DFT results

ordered Ga0.25Al0.75P [P-43m, No. 215], Ge substitutional on Ga (Ge_{Ga}), alloy with an ordered atomic arrangement by DFT-r2SCAN => Bader charge on Ge for defect charge state q = +1 0.79 e